When a two-dimensional crystal of rhombohedral AsP [No. 166] (thickness 1 layer) is calculated with HSE06+BSE, the binding energy of the lowest direct exciton is 0.676 eV and the energy of the lowest bright exciton is 2.103 eV.

We ran HSE06+D3 on a sheet of CdBr2 [P63mc] (4 layers) and found that its mean electron mass is 0.29 m_e.

When a neutral native In interstitial (In_i) in tetragonal ordered In0.5Ga0.25Al0.25As [No. 121] (40-atom supercell) is calculated with HSE06, the calculated widest gap near the Fermi level is 1.125 eV and the calculated gap between filled and empty levels is 0.000 eV.

We ran r2SCAN on Cs4AcY3Te8 [C2/m] (remark: doubtful) and found that its mean electron mass is 0.50 m_e.

We ran SOGGA on tetragonal Y4SiAs2Se (100) [No. 119] (film thickness 5.7 Å) (remark: doubtful: it includes the strain energy of another functional's geometry) and found that its surface energy is 0.82 J/m2.

We ran r2SCAN on an Al-for-Ge substitution (Al_Ge) in cubic Sc4Rh7Ge6 [No. 229] (1 in every 12 substituted) and found that its lattice constant a is 8.126 Å, its mean distance from the doped site to its 5 nearest neighbours is 2.550 Å and its change in volume per atom is 0.132 %.

We ran TM on a Si-for-Ge substitution (Si_Ge) (5-fold site) in tetragonal LaNiGe3 [No. 107] (1 in every 15 substituted) (remark: doubtful: it includes the strain energy of another functional's geometry) and found that its substitution energy is -0.06 eV.

We ran PBEsol on a neutral S interstitial in BaZnS2O8 [P-3] (36-atom cell, from the pure elements) and found that its defect formation energy is 3.24 eV.

We ran HISS on monoclinic V3Se4 [No. 12] (remark: not the ground state) and found that its largest spin moment on one atom is 2.048 μB.

We ran r2SCAN on an Ag-for-Cu substitution (Ag_Cu) in monoclinic Cu2SnTe3 [No. 8] (1 in every 10 substituted) and found that its lattice constant a is 7.522 Å, its lattice constant b is 13.04 Å, its lattice constant c is 4.391 Å, its mean distance from the doped site to its 4 nearest neighbours is 2.763 Å and its change in volume per atom is 1.513 %.

We ran TM on cubic Ti2MoAu [No. 225] and found that its density of states within about 0.2 eV of the Fermi level is 0.952 states/eV per atom and its mean Fermi velocity is 3.102 10⁵ m/s.

When tetragonal NbRhAu [No. 107] is calculated with r2SCAN+D3(BJ), the volume is 16.1 Å³/atom.

We ran PBEsol on rhombohedral Ta2NbWC4 [No. 160] and found that its bulk modulus is 349 GPa.

When Au substituting for Ag in AgGa2Se4 [P-42m] (1 in 4) is calculated with PET-OMat-S (machine-learned potential), the substitution energy is 0.22 eV.

When Hf substituting for Al in chalcopyrite CuAlS2 [I-42d] (1 in 10) is calculated with LDA, the net spin moment of the cell is 0.926 μB and the largest spin moment on one atom is 0.421 μB.

We ran BEEF-vdW on BaLaCuS3 [P21/m] and found that its mean electron mass is 0.67 m_e.